DFT results

We ran r2SCAN on a Ga atom (bonded to 5 O; 2.58 Å from the defect) at interstitial H (charge +1; as a hydroxyl; nearest metals Ga at 2.5 Å, Ga at 2.6 Å, Zn at 2.6 Å, In at 2.7 Å and Ga at 2.9 Å) in InGaZnO<sub>4</sub> (amorphous, low density, 5.24 g/cm³) (remark: such values missed their lab check; a learned potential made the glass; the sign means little, as η is near 1) and found that its ⁷¹Ga NMR quadrupolar coupling parameter C_Q is -10.8 MHz and its electric field gradient asymmetry parameter is 0.93.